Formula; Symmetry; Method; Lowest zone-center optical phonon frequency (negative if imaginary) [cm^-1]
LaOs3Si2; P6/mmm; PET-OMat-S (machine-learned potential); -55.11